* tetragonal MoO2: r2SCAN+U first-neighbor distance r(Mo–O) 2.00 Å
* Pd5Al3 in Pbam: DFT (r2SCAN) first-neighbor distance r(Pd–Al) 2.50 Å
* KPaI6 in No. 12: r2SCAN+rVV10 first-neighbor distance r(Pa–I) 2.92 Å, first-neighbor distance r(K–I) 3.44 Å
* ErCoC2 in No. 38: DFT (r2SCAN) smallest carbon–carbon separation d_min 1.38 Å, first-neighbor distance r(Co–C) 1.91 Å, first-neighbor distance r(Er–C) 2.60 Å